Computed values

With GLLB-SC, we obtain for B2NP [P-6m2] (under 4 GPa) a CBM effective mass of 0.09 m₀.

Calculations on HfSiC2 [P63mc] with DFT (PBE) yield a CBM effective mass of 0.50 m₀.

Calculations on aluminum orthophosphate [I-4] with DFT-LDA yield a CBM effective mass of 0.57 m₀.

Calculations on Al6PAs5 [Pm] with DFT (PBE) yield a CBM effective mass of 0.32 m₀.

With DFT (PBEsol), we obtain for LaScO3 [P21/m] a CBM effective mass of 0.74 m₀.

Calculations on InGaO3 [R3c] (under biaxial strain of +2% in the (10-10) plane) with DFT (PBEsol) yield a CBM effective mass of 0.17 m₀.

Calculations on WSeTe [P-6m2] (+1% biaxial strain in the (0001) plane) with vdW-DF-cx yield a CBM effective mass of 0.46 m₀.

Calculations on Mg2GeZnO4 [P4mm] with DFT (PBE) yield a CBM effective mass of 0.42 m₀.

Calculations on thortveitite-type In2Ge2O7 [C2/m] (+2.4% biaxial strain in the (010) plane) with DFT (PBE) yield a CBM effective mass of 0.21 m₀.

Experimentally, SiO2 (amorphous) has an electron mass of 0.5 m_e (film, tunnelling effective mass, thermally grown thin oxide, Fowler-Nordheim tunnelling). With DFT (PBE), we obtain for β-tridymite SiO2 [P63/mmc] a CBM effective mass of 0.59 m₀.

With TPSS, we obtain for Lu2ScAlO6 [I4/m] a CBM effective mass of 0.50 m₀.

With DFT (PBEsol), we obtain for MgZnSe2 [R3m] a CBM effective mass of 0.13 m₀.

With DFT (PBEsol), we obtain for BaB2ZrO6 [R-3] (under biaxial strain of +1% in the (0001) plane) a CBM effective mass of 1.13 m₀.

Calculations on Li2SrMgP2O8 [P-3] with r2SCAN meta-GGA yield a CBM effective mass of 0.47 m₀.

Calculations on Al3B5N8 [Amm2] (under 6 GPa) with r2SCAN+D3(BJ) (remark: doubtful) yield a CBM effective mass of 0.82 m₀.

Calculations on Ge2As2Te5 [P-3m1] (+2% [11-20] uniaxial strain) with GLLB-SC yield a CBM effective mass of 0.08 m₀.